crystal  symmetry  system  method  remark  result
ordered LaIn₄.₅Ga₁.₅  Cm  -  revPBE  doubtful  DOS within ~0.4 eV of EF 0.234 states/eV per atom
MgS₃Zn₂  Cm  neutral vacant Zn site (site 2 of 4), relative to the pure elements, supercell of 36 atoms  PET-OMat-S (machine-learned potential)  -  defect formation enthalpy ΔHf 3.96 eV
(112̄0)-oriented ordered In₀.₅Al₀.₅N surface  R3m  5.0 Å slab  LAK  -  electron affinity (EA) 4.24 eV
ordered Hf₀.₂₅Zr₀.₂₅Ti₀.₅Si₂  C222  neutral vacant Ti site, 36-atom host supercell  AM05  -  DOS within ~0.4 eV of EF 0.385 states/eV per atom
B₃H₃K  Fm3̄m  -  PBEsol  -  formation enthalpy -0.29 eV atom⁻¹
3R-MoS₂  R3m  atomically thin sheet, 2L  LDA  doubtful  electron effective mass m* 0.74 mₑ
Si4Ge3C  P-43m  -  PBE  -  DOS within ~0.4 eV of EF 0.095 states/eV per atom
Ti2RuAl  P4/mmm  -  MACE-MPA-0 (machine-learned potential)  -  lowest q = 0 optical phonon frequency ν_opt (minus sign if imaginary) 121.7 cm-1
AgAu  -  (101) thin film, ~10 Å slab cut parallel to {111} of the cubic parent structure, with Cu occupying the outermost Ag sites  PBE  -  DOS within ~0.2 eV of EF 0.305 states/eV per atom
(112̄0)-oriented Al₃Ni surface  R3̄m  7.0 Å slab  SevenNet-0 (machine-learned potential)  -  surface energy σ 1.14 J/m^2
(010)-oriented ordered W₀.₅Mo₀.₅ surface  Cmmm  4.5 Å slab  r²SCAN  -  surface energy σ 3.15 J/m^2
(112̄0)-oriented CoMn surface  P6̄m2  7.3 Å slab  PBEsol  doubtful  DOS within ~0.2 eV of EF 1.379 states/eV per atom; spin polarization P close to the Fermi level -3.35 %; largest on-site spin moment 3.405 μB
LaSi₈Sr₃  R32  substitutional As on the Si site (site 1 of 2), on 1 of 16 sublattice sites  PET-MAD-S 1.6 (machine-learned potential)  -  substitutional energy -0.27 eV
ZrSe2  P21/c  (100) surface, 19.2 Å film  PBEsol  -  surface energy σ 0.51 J/m^2
Cs2KRbS6  Cm  (010) surface, 11.4 Å film  PBEsol  -  theoretical minimum direct band gap 1.453 eV
ordered HfNCl₀.₅Br₀.₅  R3m  atomically thin sheet, 3L  r2SCAN+rVV10  doubtful  IP 6.16 eV
(010)-oriented AlAsGa₂P₂ surface  Imm2  3.9 Å slab  PBE0@PBE  -  theoretical E_gap 3.39 eV
(001)-oriented B1 SY surface  -  8.3 Å slab  r2SCAN+rVV10  -  DOS within ~0.2 eV of EF 0.315 states/eV per atom
(100)-oriented AlGa₂In₃P₆ surface  C2  12.0 Å slab  PBEsol  -  surface energy σ 0.74 J/m^2
(101̄0)-oriented F₆HfLi₂ surface  P3̄1m  4.3 Å slab  r²SCAN  doubtful: it includes the strain energy of another functional's geometry  surface energy σ 0.38 J/m^2
(111)-oriented Cd₃Nb surface  Pm3̄m  12.2 Å slab  BLYP  -  DOS within ~0.2 eV of EF 1.048 states/eV per atom
(112̄0)-oriented ordered PbS₀.₆Se₀.₄ surface  R3̄m  8.5 Å slab  r²SCAN  -  surface energy σ 0.29 J/m^2
(112̄0)-oriented ordered Si₁.₅Ge₀.₅C surface  P3m1  8.1 Å slab  PBEsol  -  surface energy σ 0.94 J/m^2
(010)-oriented ordered Ga₀.₅Al₀.₅N surface  Pmc2₁  16.3 Å slab  PBE0@PBE  -  theoretical E_gap 4.36 eV
S₂V  P3̄m1  atomically thin sheet, layer number N = 1  PBE+D3(BJ)  -  average nearest-neighbor distance 2.338 Å; thickness excluding van der Waals radii 2.954 Å; lattice parameter a 3.139 Å
Se₄TaW  P6̄m2  +0.5% biaxial strain in the (0001) plane  r2SCAN+rVV10  -  DOS within ~0.4 eV of EF 0.338 states/eV per atom
(0001)-oriented Ag₂In₃ surface  P3̄m1  5.8 Å slab  r²SCAN  doubtful  DOS within ~0.2 eV of EF 0.238 states/eV per atom
Ruddlesden-Popper CdCl₄Rb₂  -  neutral Cd self-interstitial, 35-atom host supercell  PBEsol  -  theoretical largest energy gap near the Fermi level 1.616 eV; theoretical occupied-unoccupied gap 1.514 eV
(010)-oriented O₅TaV surface  P2₁/m  9.3 Å slab  vdW-DF2  doubtful: it includes the strain energy of another functional's geometry  surface energy σ 0.66 J/m^2
ScCoTeSe  P3m1  (11-20) surface, 7.4 Å film  LDA  -  surface energy σ 1.06 J/m^2
In₂SSi  R3m  -  LDA  -  DOS within ~0.4 eV of EF 0.201 states/eV per atom
ordered W₀.₇₅Mo₀.₂₅S₁.₅Se₀.₅  Cm  -  HSE03  -  theoretical minimum direct band gap 1.867 eV